Q: What does DFT (r2SCAN) give for Au4NF (P-43m) (at 2.5 GPa)?
A: The calculated electronic band gap is 0.00 eV.

Q: What does MACE-MPA-0+D3(BJ) (machine-learned potential) give for Bi2MnSe2Te2 (R3m)?
A: The average volume per atom is 28.2 A^3/atom.